{"compound": "a free-standing (101) film of 6 cation layers cut from tetragonal (P42/nmc) ZrO2", "system": "indexed on a 3.6 × 3.6 × 5.2 Å cell, bare, doped with 1 N for O and 1 F for O per 45 Å² cell, dopants in the outermost cation layer", "method": "LDA on r²SCAN+rVV10 geometries", "remark": "the same calculation in r2SCAN+rVV10 missed its lab check", "segregation energy relative to the middle of the film (negative if favorable) [eV per N]": -0.919}